Calculated properties

Calculations on Mg3Y2Mn (P4/mmm) with r2SCAN (remark: doubtful: it relaxed to a cell whose proportions differ from the given one's by over 8%) yield a heat of formation of 0.0 eV/atom.
Calculations on In4AuAs5 (Imm2, No. 44) with rev-vdW-DF2 yield a heat of formation of 0.0 eV/atom.
Calculations on Mg2Pd3Ga (P-3m1, No. 164) with optB88-vdW yield a heat of formation of -0.7 eV/atom.
Calculations on Ba2Hg (I4/mmm) with r2SCAN+SOC (remark: doubtful: it includes the strain energy of another functional's geometry) yield a heat of formation of -0.5 eV/atom.
Calculations on LaAuZn2Ga (I4mm, No. 107) with r2SCAN+rVV10+SOC yield a heat of formation of -0.6 eV/atom.
With rVV10, we obtain for Hf3MoSe5Te3 (P3m1) a heat of formation of -0.8 eV/atom.
With HSE06, we obtain for TiNb2CN2 (Cm, No. 8) a heat of formation of -1.0 eV/atom.
With r2SCAN+D4+SOC, we obtain for In3GaP4 (P3m1, No. 156) a heat of formation of -0.4 eV/atom.
With r2SCAN, we obtain for HgZnCd2SSe3 (Cm, No. 8) a heat of formation of -0.7 eV/atom.
Calculations on CuPt7Ge2 (Cm, No. 8) with r2SCAN+rVV10 yield a heat of formation of -0.2 eV/atom.
With r2SCAN+rVV10, we obtain for VFePt2 (P4/mmm) (remark: doubtful) a heat of formation of -0.5 eV/atom.
With HSE06+D3(BJ), we obtain for Al2P2Se5S (Cm) a heat of formation of -0.4 eV/atom.